First-principles data

Q: What does AM05 give for CdMn2SnO6 (cadmium manganese tin oxide) [No. 146] (same cell size and shape as CoMn2SnO6)?
A: The average DOS within approximately ±0.2 eV of the Fermi level is 0.359 states/eV per atom, the degree of spin polarisation around E_F is 98.37 % and the largest local spin magnetic moment μ_spin is 3.852 Bohr magnetons.